Simulation summary

Ga interstitial in a-SiO2, +3 charge state, Fermi level at the middle of the gap, averaged over supercells using the most stable site in each | r2SCAN meta-GGA (remark: not checked against measurements; a learned potential made the glass) | heat of solution relative to bulk Ga 6.54 eV | solution energy relative to an isolated Ga atom 3.70 eV
F/NH-terminated a-Si3N4 (4.3 F/nm², 4.3 NH/nm²), etch step (*N)2SiF2 + CH3F(g) → (*N)SiF3 + *N(CH3) (CH3F breaking the Si-N back bond; once the site has reacted with 1 HF), at the silicon atom that originally has 1.58 and 1.58 Å Si-F bonds and 1.72 and 1.74 Å Si-N bonds, losing the 1.72 Å bond, 1.16 nm² per cell | r2SCAN+rVV10 (remark: one patch of a glass that a learned potential made; one site of one small amorphous model; the surface is metastable, as it has a lower form) | change in zero-point energy from the adsorbed reactant to the transition state -0.05 eV | zero-point energy correction to the TS energy with respect to the isolated reactants -0.02 eV | zero-point contribution to the adsorption energy of the reactant 0.03 eV
amorphous InGaZnO4 with a low mass density of 4.75 g cm⁻³, O atom (bonded to 1 In and 2 Ga at 1.82 to 2.09 Å) (the higher in coupling of 2 such), defect-free, melt-quenched sample 3 | r2SCAN meta-GGA (remark: such values missed their lab check; a learned potential made the glass) | ¹⁷O C_Q 5.26 MHz | asymmetry parameter η of the electric field gradient tensor 0.71
glassy Ta36Si14N50, spin-unpolarized | r2SCAN meta-GGA (remark: not checked against measurements; a learned potential made the glass; rough, from one cell) | bulk modulus 190 GPa
bare Ru(0001), reaction HfCp(NMe2)3 → C11H22HfN3* + H* (by C-H scission; HfCp(NMe2)3 = (cyclopentadienyl)tris(dimethylamido)hafnium) at a full inhibitor layer of CF3COOH (bound by CF3COOH → C2O2F3* + ½ H2; 6.3 per nm²), 1.57 nm² cell | optB88-vdW//r2SCAN+rVV10 (remark: not checked against measurements; from a constrained structure, not a true saddle; the inhibitors move aside, over an unknown barrier) | transition-state energy referenced to the reactants at infinite separation 4.43 eV | TS energy on the inhibited surface relative to that on the uninhibited surface, each at its best site 6.61 eV
cassiterite (SnO2), Co substituting for Sn (Co_Sn) | DD-RSH-CAM | nearest-neighbour Co–O distance, charge state -1 2.02 Å | displacement of Co from the lattice site in charge state -1 0.00 Å | nearest-neighbour Co–O distance, charge state -2 2.11 Å | displacement of Co from the lattice site in charge state -2 0.00 Å
otherwise hydrogen-terminated Si(110) surface, band of the antisymmetric deformation of GeH3 bonded to Si (2 modes per cell) at the reacting site after the step GeH4(g) → GeH3* + H* (at two bonded surface atoms (bare Si and bare Si)), cell area 1.3 nm² | r2SCAN+rVV10 (remark: the product may have lower forms) | intensity-weighted band center in the harmonic approximation 879 1/cm | harmonic freq. (deuterated, H → D) 625 1/cm
tetragonal Ni2LuSi2 [I4/mmm, #139], (111) single crystal, transport along [1-10], fully diffuse surface scattering (p = 0) | r2SCAN + a Boltzmann size-effect model (remark: not checked against measurements; its bulk resistivity comes from a calculation that missed its lab check) | thin-film resistivity at 295 K and 5 nm thickness 30.0 μΩ-cm | thin-film resistivity at 295 K and 10 nm thickness 25.4 μΩ-cm | thin-film resistivity at 295 K and 20 nm thickness 22.9 μΩ-cm
C [Fd-3m], Mo on C's site, charge -1, 1 unpaired electron, no free-carrier scattering | HSE06 (partly with r2SCAN force constants) + T-matrix and Boltzmann transport (remark: the same calculation in r2SCAN missed its lab check on dopants that give free carriers; leaves out scattering by the defect's spin or reorientation; rough, as it's largely extrapolated to long waves; rough, as its electronic state depends on the k-points; the force constants are rough) | phononic thermal conductivity at 300 K with 1 × 10²¹ defects per cubic centimetre 127 W/m·K
an isolated pair of neutral Mo and Te atoms, lowest electronic state found, positive if the Te end is positive | scalar-relativistic r2SCAN | dipole moment with the atoms 1.4 Å apart 1.13 D | dipole moment with the atoms 1.5 Å apart -0.07 D | dipole moment with the atoms 1.6 Å apart -0.58 D | dipole moment with the atoms 1.8 Å apart -1.71 D | dipole moment with the atoms 2 Å apart -2.41 D | dipole moment with the atoms 2.2 Å apart -3.10 D
intermediate in the aqueous cleavage of the Si-C bond of Si(OH)3-CH2SiH3 (a cluster model of SiC or SiCO) by OH⁻, 2 further explicit waters, etchant at 1 mol/L, associative path; at this point: adduct | B3LYP-D4/C-PCM | Si–C distance to the leaving group 1.896 Å
reactant complex (RC) for the abstraction HfI4(g) + CH3(g) → HfI3(g) + CH3I(g), multiplicity = 2 | ωB97M-V//ωB97X-D3(BJ) (remark: not checked against measurements; strong spin-orbit coupling is left out) | enthalpy change from the free reactants at 298 K -15.6 kJ/mol